{"compound": "SiCl4 adsorbed on AlN(10-10), with one OH on each top Al and one H on each top N", "system": "coverage 1.08 per nm², intact", "method": "ωB97M-V//r2SCAN+rVV10", "remark": "not checked against measurements; the surface is metastable, as it has a lower form; at best metastable, as a reacted form is lower in r2SCAN+rVV10", "adsorption energy E_ads (negative = exothermic) [eV]": -0.71}
{"compound": "an O vacancy with added N near the interface of amorphous SiO2 on amorphous InGaZnO4 (model 2)", "system": "2.3 Å into the amorphous InGaZnO4 from interface 1", "method": "DFT-HSE06", "remark": "one site in one model; this method missed its lab check", "isotropic N-14 hyperfine coupling constant of the atom with the largest spin density, charge state +2 [MHz]": 21.5}
{"compound": "(2,4-dimethylpentadienyl)(ethylcyclopentadienyl)ruthenium adsorbed on bare RuAl(110)", "system": "coverage 1.00 per nm², intact", "method": "vdW-DF2", "remark": "the same calculation in r2SCAN+rVV10 missed its lab check; partly dissociated, with a bond stretched by over 18%", "adsorption energy E_ads (negative = exothermic) [eV]": -0.51}
{"compound": "isolated Sn adatom on an unsupported 1T-SnSe2 monolayer", "method": "r2SCAN+rVV10", "remark": "depends on the cell's size; a carrier spreads over the cell; such values missed their lab check", "trap level Et − Ev (+2/+1) [eV]": 0.16, "trap depth Ec − Et (+2/+1) [eV]": 0.95, "vacuum-referenced (+2/+1) charge transition level [eV]": -6.18, "trap level Et − Ev (+1/0) [eV]": 0.65, "trap depth Ec − Et (+1/0) [eV]": 0.45, "vacuum-referenced (+1/0) charge transition level [eV]": -5.69}
{"compound": "bare ruthenium(0001)", "system": "reaction Ru(chd)(CO)3 → Ru(chd)(CO)2* + CO* (Ru(chd)(CO)3 = tricarbonyl(1,3-cyclohexadiene)ruthenium) at a full inhibitor layer of 3-hexyne (bound by hexyne → C6H9* + ½ H2; 3.2 per nm²), 1.57 nm² cell", "method": "rev-vdW-DF2//r2SCAN+rVV10", "remark": "not checked against measurements; a higher saddle may lie on the way; from a constrained structure, not a true saddle", "transition-state level, with the zero of energy at the separated reactants [eV]": 1.31, "ETS − EIS, with the adsorbed state as initial state (IS) [eV]": 1.71, "inhibitor-induced shift in transition-state energy (inhibited minus uninhibited surface, each at its best site) [eV]": 4.74}
{"compound": "reaction RuCl(CO)(g) → RuCl(g) + CO(g)", "method": "ωB97M-V//ωB97X-D3(BJ)", "remark": "not checked against measurements; unsure, as CCSD(T) disagrees; a ground state's spin is unsure", "bond dissociation energy at 0 K [eV]": 1.54}
{"compound": "amorphous SiO2 of low density", "system": "one triplet O2 molecule, at one cell's bottleneck, centred 3.15 Å from the nearest atom of the undisturbed glass, closest contact O to O 3.12 Å", "method": "transition-state theory on r2SCAN+rVV10", "remark": "not checked against measurements; the glass is a bond-switching model; the search can miss sites where the gas takes an electron or reacts; the top is approximate, as no saddle converged; uncertain by an order of magnitude or more; a real film may be far more permeable", "log10(P in mol/m/s/Pa) for the given cell, dilute-gas regime, 25 °C": -10.7, "log10(P in mol/m/s/Pa) for the given cell, dilute-gas regime, 200 °C": -11.5, "log10(P in mol/m/s/Pa) for the given cell, dilute-gas regime, 400 °C": -11.9, "log10(P in mol/m/s/Pa) for the given cell, dilute-gas regime, 900 °C": -12.1}
{"compound": "gas-phase dissociative ionization e⁻ + TaCl4(OMe) → TaCl4⁺ + OCH3 + 2 e⁻", "method": "ωB97M-V//ωB97X-D3(BJ)", "remark": "not checked against measurements", "thermochemical threshold at 0 K [eV]": 11.20}
{"compound": "amorphous Ta2O5 surface with 4.7 OH groups per nm²", "system": "band of the bend of OH bonded to Ta (the 2nd highest in wavenumber of 3 such; 2 modes per cell), 1.3 nm² cell", "method": "rev-vdW-DF2", "remark": "not checked against measurements; one small patch, and a learned potential made the glass", "integrated IR absorption intensity per cell, polarised along the surface normal [km/mol]": 96}
{"compound": "magnesium-doped wurtzite ZnO (33.3% of cation sites)", "system": "(0001) film at +2% biaxial strain, one quasi-random Zn32Mg16O48 cell", "method": "r2SCAN+rVV10", "remark": "not checked against measurements", "unit-cell parameter a [angstrom]": 3.304, "unit-cell parameter c [angstrom]": 5.031}
{"compound": "CoCl2(10-14) facet", "system": "reaction Co(CO)2* + 2 Cl* → Co vacancy + CoCl2(CO)2(g) at a top Co atom (originally bonded to 5 Cl), 1.49 nm² cell", "method": "RPBE//r2SCAN+rVV10", "remark": "not checked against measurements; another spin state is close in energy", "etch product desorption energy [eV]": 0.16}
{"compound": "amorphous-phase Ga2O3", "system": "O atom (neighbours Ga at 1.80 Å (which has 4 O), Ga at 1.85 Å (4 O); 2.67 Å from the defect) at an O vacancy (charge +1; the missing O was bonded to 3 Ga; nearest metals Ga at 1.5 Å, Ga at 1.8 Å, Ga at 2.3 Å, Ga at 3.2 Å and Ga at 3.3 Å)", "method": "DFT-r2SCAN", "remark": "not checked against measurements; a learned potential made the glass; this form is never the stable one in HSE06", "¹⁷O isotropic hfcc [MHz]": -38.6, "¹⁷O hyperfine tensor eigenvalue closest to zero [MHz]": -16.2, "intermediate-magnitude ¹⁷O A-tensor principal component [MHz]": -16.6, "largest-magnitude principal value of the ¹⁷O hyperfine tensor [MHz]": -82.9}
{"compound": "diamond cubic Si", "space_group": "Fd-3m", "system": "Zn migration by the interstitial mechanism, path: the lowest for long-range travel, charge 0", "method": "DFT-HSE06", "remark": "the same calculation in r2SCAN missed its lab check", "lowest principal value of the migration dipole tensor, P_saddle − ⟨P_ground⟩ with the ground state averaged over its orientations (positive when it dilates the lattice) [eV]": -9.8, "second-largest eigenvalue of the migration dipole tensor P_sad − ⟨Pgs⟩, ground state averaged over its orientations, positive sign for dilation [eV]": 6.4, "largest principal value of the saddle-point elastic dipole tensor relative to the orientationally averaged ground-state dipole tensor (positive for lattice expansion) [eV]": 6.4}
{"compound": "Ir(111), with a quarter layer of O in fcc hollows (2×2)", "system": "Si atom (bonded to N and 3 C) of intact adsorbed SiMe3(NMe2), coverage 0.98 per nm²", "method": "r2SCAN ΔSCF on r2SCAN+rVV10 geometries", "remark": "its lab check passed, but had no case like this; at best metastable, as a reacted form is lower; the hole is probably overscreened in this small cell", "binding energy Eb of the silicon 2p3/2 level with respect to the Fermi energy after calibration to one experimental line [eV]": 100.40}
{"compound": "one Ir atom on free-standing monolayer h-BN with a single B vacancy, at 6% biaxial tension", "system": "where it lands", "method": "r2SCAN+rVV10", "remark": "this method missed its lab check", "distance from the sheet's mid-plane [angstrom]": 0.73}
{"compound": "TiN(111) with a mixed O/OH termination (O:OH = 2:1) filling all sites of the next N layer", "system": "Cl atom (bonded to Ti of the surface; accepting an H bond from O; one of 2 alike) of reacted Cl2 (split into 2 × Cl (on Ti)), coverage 1.08 per nm²", "method": "r2SCAN ΔSCF on r2SCAN+rVV10 geometries", "remark": "not checked against measurements; an idealized termination; other products may be lower", "Cl 2p3/2 binding energy plus the adsorbate-free surface's work function, minus the same level's binding energy for Cl bonded to Cl in gas-phase Cl2 [eV]": -5.89, "Cl 2p3/2 BE shift due to initial-state effects (reference: Cl attached to one Cl in an isolated Cl2 molecule, after addition of the work function of the surface without adsorbate) [eV]": -3.11, "Cl 2p3/2 final-state shift with respect to Cl bound to Cl in gas-phase Cl2 after addition of the adsorbate-free substrate's work function [eV]": -2.78}
{"compound": "gas-phase dissociative ionization e⁻ + GeHEt2 → GeEt2 + H⁺ + 2 e⁻", "method": "B2GP-PLYP-D3(BJ)//ωB97X-D3(BJ)", "remark": "not checked against measurements", "thermochemical threshold at 0 K [eV]": 15.86}
{"compound": "In-Ga-Zn oxide (amorphous, 2:1:1 metal atomic ratio)", "system": "O atom (neighbours Zn at 1.86 Å (which has 3 O), In at 2.19 Å (5 O), In at 2.28 Å (5 O), In at 2.47 Å (6 O); 3.86 Å from the defect) at an O vacancy (charge 0; the missing O was bonded to 3 In and 1 Ga; nearest metals In at 1.5 Å, In at 1.9 Å, Ga at 2.4 Å, In at 2.8 Å and Zn at 3.2 Å), 1 eV broadening, energy scale calibrated to ZnO's measured peak", "method": "r2SCAN with a full core hole", "remark": "such values missed their lab check; a learned potential made the glass; includes a lasting rearrangement of the glass", "onset energy of the oxygen K-edge NEXAFS spectrum at the 0.25 Mb level [eV]": 531.50, "normalized first moment of the O K-edge XAS spectrum over 528–548 eV [eV]": 538.15, "energy of the 1st of 3 peaks in the oxygen K-edge X-ray absorption spectrum [eV]": 533.3, "energy of the 2nd of 3 peaks in the O K-edge XANES [eV]": 536.6, "E_peak (O K-edge absorption, peak 3 of 3) [eV]": 544.0}
{"compound": "P21/c-phase HfO2 with 6.25% of the cation sites taken by Ta and 3.12% of the anion sites taken by N", "system": "stress-free, one quasi-random Hf30Ta2O62N2 cell", "method": "r2SCAN+rVV10", "unit-cell angle β [deg]": 99.4, "cell volume per cation [Å³]": 34.16}
{"compound": "In-Ga-Zn oxide (amorphous, 4:1:1 metal atomic ratio)", "system": "O atom (bonded to 1 In, 1 Ga and 2 Zn; 3.36 Å from the defect) at an O vacancy (charge +2; the missing O was bonded to 3 In and 1 Zn; nearest metals In at 2.4 Å, In at 2.4 Å, In at 2.5 Å, Zn at 2.5 Å and Zn at 3.2 Å)", "method": "DFT-r2SCAN", "remark": "such values missed their lab check; a learned potential made the glass", "nuclear quadrupole coupling constant C_Q of ¹⁷O [MHz]": 2.12, "ηQ": 0.47}
{"compound": "amorphous In-Ga-Zn oxide (In:Ga:Zn = 3:2:1)", "system": "H atom (neighbours Ga at 1.60 Å (which has 3 O); nearest O at 2.81 and 2.89 Å) at an O vacancy holding one H (charge +1; as H on metal; the missing O was bonded to 2 In, 1 Ga and 1 Zn; nearest metals Ga at 1.9 Å, Zn at 2.5 Å, In at 2.7 Å, In at 3.1 Å and In at 3.6 Å)", "method": "DFT-r2SCAN", "remark": "such values missed their lab check, which had only other elements; a learned potential made the glass", "²H QCC (C_Q) [MHz]": 0.066, "ηQ": 0.08}
{"compound": "Mo(110) surface reaction step MoO2F2(s) + SiH3(s) → MoO2F(s) + SiH3F(s), with (s) denoting an adsorbed surface species", "method": "harmonic transition-state theory on rev-vdW-DF2", "remark": "this method missed its lab check on barriers; only an estimate, as no saddle converged", "log10 k_fwd (s⁻¹ per site, unit coverages) at 200 °C": 6.8, "log10 k_fwd (s⁻¹ per site, unit coverages) at 300 °C": 7.8, "log10 k_fwd (s⁻¹ per site, unit coverages) at 400 °C": 8.5, "log10(k_rev/s⁻¹) at 300 °C, per site at unit coverages": 3.7}
{"compound": "gas-phase dissociative ionization e⁻ + ZnMe(NHMe) → Zn(NHMe) + CH3⁺ + 2 e⁻", "method": "B2GP-PLYP-D3(BJ)//ωB97X-D3(BJ)", "remark": "not checked against measurements", "thermochemical threshold at 0 K [eV]": 12.95}
{"compound": "amorphous-phase InGaZnO4", "system": "O atom (neighbours Ga at 1.93 Å (which has 5 O), In at 2.22 Å (5 O), In at 2.27 Å (4 O), In at 2.34 Å (6 O); 2.65 Å from the defect) at an O vacancy (charge +1; the missing O was bonded to 1 In and 3 Zn; nearest metals Zn at 2.0 Å, In at 2.1 Å, Zn at 2.2 Å, Zn at 2.5 Å and Zn at 3.4 Å)", "method": "LAK on r2SCAN geometries", "remark": "not checked against measurements; a learned potential made the glass; it may ionize in a larger cell; this form is never the stable one in HSE06", "¹⁷O isotropic hfcc [MHz]": -89.0, "¹⁷O hyperfine tensor eigenvalue closest to zero [MHz]": -79.0, "intermediate-magnitude ¹⁷O A-tensor principal component [MHz]": -79.0, "largest-magnitude principal value of the ¹⁷O hyperfine tensor [MHz]": -108}